Calculations on Ni3SiGe3 in Cm with PET-OMat-S (machine-learned potential) yield a V/N of 14.3 Å^3/atom.
Calculations on a (001) film of SrS (about 15 Å thick, with Cd for the outermost Sr) with GGA-PBEsol yield an electron affinity χ of 5.63 eV.
Calculations on intermetallic Ti3RuPd4(110) surface in #123 (9.0 Å slab) with HSE06 hybrid DFT yield a vacuum work function of 4.39 eV.
With r2SCAN+rVV10, we obtain for Ge2Ni3Pd3Si(10-10) surface in #189 (21.5 Å slab) (remark: doubtful: it includes the strain energy of another functional's geometry) a surface formation energy of 1.88 J/m^2.
With r2SCAN+D3(BJ)-ATM, we obtain for intermetallic SrRhAuGa2(110) surface in #129 (6.5 Å slab) a vacuum work function of 3.60 eV.
Calculations on neutral vanadium on the W site (next to 3 S and 3 Se) in S2Se2VW in #156 (supercell size: 36 atoms) with rVV10 yield a DOS near E_F (about ±0.4 eV) of 0.391 states/eV per atom, a spin polarisation near the Fermi level of -24.85 %, a total spin magnetic moment of the cell of 5.249 Bohr magnetons and a maximum local spin moment of 0.812 Bohr magnetons.
With HSE06 hybrid DFT, we obtain for ordered Mg0.75Zn0.25O(010) surface in #8 (6.6 Å slab) an electron affinity χ of 2.45 eV.
Calculations on a neutral K interstitial (K_i) in TlSe-type InKS2 in #140 (vs. pure elements, 32 atoms/cell) with r2SCAN meta-GGA yield an E_form of 2.30 eV.
Calculations on CaMg3O8 in R-3 with SevenNet-l3i5 (machine-learned potential) yield a K_0 of 104 GPa.
With DFT-LDA, we obtain for Bi12Ge3Si2Te19 in #157 (widely separated impurity pair) (remark: doubtful: it includes the strain energy of another functional's geometry) an energy of the pair relative to the two isolated defects of -0.075 eV.
With r2SCAN meta-GGA, we obtain for Br2CdClCs in #123 a V/N of 32.4 Å^3/atom.
With r2SCAN+rVV10, we obtain for PdNi2B (palladium nickel boride) in #63 a formation energy per atom of -0.21 eV atom⁻¹.
With DFT-LDA, we obtain for intermetallic MnNi5 in #65 a net magnetization of 0.94 μB per atom.
With HISS+SOC, we obtain for ordered Ga0.5Al0.5P0.75As0.25(11-20) surface in #156 (3.9 Å slab) a VBM depth below vacuum of 6.54 eV.
With SevenNet-l3i5 (machine-learned potential), we obtain for YIn5O9 (yttrium indium oxide) in #8 a V/N of 13.0 Å^3/atom.
Calculations on a neutral C vacancy (VC) (site 6 of 8) in C8Si5Ti3 in #6 (supercell size: 32 atoms) with GGA-PBEsol (remark: doubtful: the moment doesn't fit the electron count, so bands are partly filled on this k-mesh) yield a total spin magnetic moment of the cell of 1.002 Bohr magnetons and a maximum local spin moment of 0.144 Bohr magnetons.
With r2SCAN+rVV10, we obtain for Cl replacing Se (ClSe) in NaAg3TiSe4 (sodium silver titanium selenide) in #215 (substituted fraction x = 1/16) a total spin magnetic moment of the cell of 1 Bohr magnetons and a maximum local spin moment of 0.860 Bohr magnetons.
Calculations on ordered Mg0.5Hg0.5Se(100) surface in #33 (14.8 Å slab) with GGA-PBEsol yield a surface formation energy of 0.30 J/m^2.
Calculations on a (010) thin film of intermetallic Hf2Co2Zn (ca. 10 Å thick, in the ordered crystal's own setting, outermost Co sites occupied by Fe) with r2SCAN meta-GGA yield a DOS near E_F (about ±0.2 eV) of 0.669 states/eV per atom, a spin polarisation near the Fermi level of 18.07 % and a maximum local spin moment of 2.871 Bohr magnetons.
Calculations on intermetallic Fe8Pt2NiPd in #12 with r2SCAN meta-GGA (remark: doubtful: it includes the strain energy of another functional's geometry) yield a formation energy referenced to the Cmmm phases of Fe4PtNi and Fe4PtPd of 9.400 meV/atom.
With PBEsol+DMFT, we obtain for N substituting for C (next to 3 Mo and 1 W) in W2MoSiC4 in P3m1 (1 in 16) a largest persistent d-electron local moment in the paramagnet of 0.197 Bohr magnetons and a max. instantaneous d moment of 1.771 Bohr magnetons.
With TM, we obtain for LaBiRu2O6 (lanthanum bismuth ruthenium oxide) in #146 (remark: doubtful: the average over energy may be far from the value at the Fermi level itself, and can even change the other way) a DOS near E_F (about ±0.4 eV) of 0.749 states/eV per atom.
With HSE06 hybrid DFT, we obtain for a (100) slab of Cs2NiH4 (cesium nickel hydride) in #139 (6.1 Å slab) a VBM depth below vacuum of 3.98 eV.
With GGA-PBEsol, we obtain for Co replacing Fe (CoFe) (site 4 of 5) in intermetallic Fe7Pt3Ni2 in #10 (substituted fraction x = 1/14) a ΔE_sub of 0.06 eV.
Calculations on neutral Se on the W site (SeW) (next to 6 S) in ordered W0.5Mo0.5S0.5Se1.5 in #187 (vs. pure elements, 36 atoms/cell) with r2SCAN+D3(BJ)-ATM yield an E_form of 5.54 eV.
Calculations on a neutral Se vacancy (VSe) (site 3 of 5) in ordered MoS0.25Se1.25Te0.5 in #1 (vs. pure elements, 24 atoms/cell) with DFT-LDA (remark: doubtful: it includes the strain energy of another functional's geometry) yield an E_form of 3.46 eV.
With SevenNet-l3i5 (machine-learned potential), we obtain for CaCl6SbTl in #149 a K_0 of 12 GPa.
Calculations on a (001) slab of CdSn4Te5 (cadmium tin telluride) in #139 (15.5 Å slab) with r2SCAN meta-GGA (remark: doubtful) yield a vacuum work function of 4.41 eV.
Calculations on Ta10Ga6C (tantalum gallium carbide) in #162 with HSE06 hybrid DFT yield a DOS near E_F (about ±0.4 eV) of 0.372 states/eV per atom.
With sX-LDA, we obtain for CoAl2TeO8 in Cmmm (remark: doubtful) a calculated widest DOS gap near the Fermi level E_F of 1.001 eV.
With r2SCAN meta-GGA, we obtain for a neutral Pd vacancy (VPd) (site 1 of 4) in intermetallic Mn2Pd9Al in #123 (vs. pure elements, 48 atoms/cell) an E_form of 1.14 eV.
With optB88-vdW, we obtain for Hg replacing Zn (HgZn) in Sr3Cu2Zn2Sb4 (strontium copper zinc antimonide) in #164 (substituted fraction x = 1/6) (remark: doubtful: it includes the strain energy of another functional's geometry) a ΔE_sub of 0.55 eV.